DFT results

r2SCAN predicts that ScIn7 (space group Fm-3m) (remark: metallic, and in good metals electrons carry most of the heat) has a bulk over shear modulus of 7.35, a longitudinal sound speed of 2.93 km/s, a transverse sound speed of 0.99 km/s, a mean sound speed of 1.13 km/s, a Debye temperature of 116 K and a minimum lattice thermal conductivity of 0.32 W/(m K).

r2SCAN gives iridium-193 Mössbauer spectra of CrRh4IrGa2 (space group P4/mmm) an isomer shift against Ir metal (Ir) of 0.02 mm/s.

r²SCAN+U+rVV10 predicts that CsRb2CrCl6 (space group P2_1/c) has a magnetisation of 0.11 T.

r²SCAN+rVV10 gives C4H6N4O2 (space group Cmcm) a mean Bader charge (C) of 1.39 e, a mean Bader charge (H) of 0.38 e, a mean Bader charge (O) of -1.28 e and a mean Bader charge (N) of -1.31 e.

HSE06 predicts that Ag3(SO4)Cl (space group P-43m) has a theoretical band gap of 2.84 eV.

r²SCAN+rVV10 gives Na2AgCuBr6 (space group P1) a formation energy of -0.89 eV/atom.

r2SCAN gives La3MgCo (space group Pm-3m) an interband ε2 (0.5 eV) of 82, an interband ε2 (0.75 eV) of 34, an interband ε2 (1 eV) of 26, an interband ε2 (1.25 eV) of 24, an interband ε2 (1.5 eV) of 17 and an interband ε2 (2 eV) of 15.

r²SCAN+U gives brownmillerite Ca2FeAlO5 a shear modulus of 73.8 GPa, a Young's modulus of 189 GPa, a Poisson ratio of 0.28, a density of 3.73 g/cm³, a hydrostatic bulk modulus of 141 GPa and a universal anisotropy index of 0.08. When it is measured, the Young's modulus is 125 GPa and the density is 3.77 g/cm³ (printed as relative density).

r2SCAN gives LaIr2Al2 (space group I4/mmm) a formation energy of -0.91 eV/atom.

r²SCAN+rVV10 predicts that Cs3Ba2US6 (space group C2/m) has a sizes of spin moments (with spin-orbit coupling, U) of 1.10 μB and a net spin moment (with spin-orbit coupling) of 0.93 μB per formula unit.

r2SCAN predicts that ScAuSb2 (space group P4/nmm) has a formation energy of -0.50 eV/atom.

r2SCAN predicts that V2Rh5Pt5 (space group C2/m) has a shear modulus of 137 GPa, a Young's modulus of 353 GPa, a Poisson ratio of 0.29, a density of 15.5 g/cm³, a hydrostatic bulk modulus of 274 GPa and a universal anisotropy index of 0.36.

r2SCAN predicts that TiWCr (space group I4mm) has a volume of 14.5 Å³/atom.

r²SCAN shifted to the HSE06 gap gives LiY2NbO6 (space group P2_1/c) a refractive index at 589 nm (at 6° from c) of 2.06, a refractive index at 589 nm (along b) of 2.11 and a refractive index at 589 nm (nearly perpendicular to the bc plane) of 2.12.

r²SCAN shifted to the HSE06 gap predicts that RaSiN2 (space group Cmce) has a refractive index at 589 nm (along a) of 2.25, a refractive index at 589 nm (along b) of 2.24 and a refractive index at 589 nm (along c) of 2.23.

r2SCAN gives CaCuSn (space group Imm2) a plasma frequency of 3.11 eV, a rms Fermi velocity of 4.96 ×10⁵ m/s, a resistivity times mean free path of 27.5 ×10⁻¹⁶ Ω m², a lowest plasma frequency of 2.30 eV, a highest plasma frequency of 4.05 eV and a resistivity times mean free path along best axis of 16.1 ×10⁻¹⁶ Ω m².

r2SCAN predicts that Sc3TaRh4 (space group P4/mmm) has a field gradient Vzz (Ta) of 2.41 ×10²¹ V/m², a field gradient's asymmetry (Ta) of 0.00, a quadrupole coupling size (Ta) of 185 MHz and a highest NQR line (Ta) of 39.5 MHz.

r²SCAN+rVV10 predicts that La3SbSe2 (space group P-3m1) has an electrons per atom (filled shells, La 5d) of 2.1, an electrons per atom (filled shells, La 4f) of 0.2, a band centre from the Fermi level (filled shells, La 4f) of -2.14 eV, an electrons per atom (filled shells, Sb 5s) of 1.5, a band centre from the Fermi level (filled shells, Sb 5s) of -9.20 eV and an electrons per atom (filled shells, Sb 5p) of 3.7.

r2SCAN gives ortho-II Ba4Y2Cu6O13 a states at the Fermi level of 0.26 per eV per atom.

r²SCAN+rVV10 gives K2CrS4 (space group Pnma) an energy above hull of 110 meV/atom, a cohesive energy of 3.54 eV/atom and a density of 2.42 g/cm³.

r2SCAN gives Hf3Pt12Al (space group P4/mmm) a resistivity times mean free path along worst axis of 39.6 ×10⁻¹⁶ Ω m².

r2SCAN predicts that PbFCl-type PrOCl (space group P4/nmm) has a mean Bader charge (Pr) of 2.19 e, a mean Bader charge (O) of -1.39 e and a mean Bader charge (Cl) of -0.80 e.

r2SCAN gives Y3Ir2Sn3 (space group Cmcm) a states at the Fermi level per eV per atom of its element (Y 4d) of 0.53, a states at the Fermi level per eV per atom of its element (Ir 5d) of 0.45, a states at the Fermi level per eV per atom of its element (Sn 5s) of 0.023 and a states at the Fermi level per eV per atom of its element (Sn 5p) of 0.31.

r2SCAN predicts that SrCoNiSi2 (space group I-4m2) (remark: metallic, and in good metals electrons carry most of the heat) has a bulk over shear modulus of 1.21, a longitudinal sound speed of 5.41 km/s, a transverse sound speed of 3.39 km/s, a mean sound speed of 3.73 km/s, a Debye temperature of 434 K and a minimum lattice thermal conductivity of 1.0 W/(m K).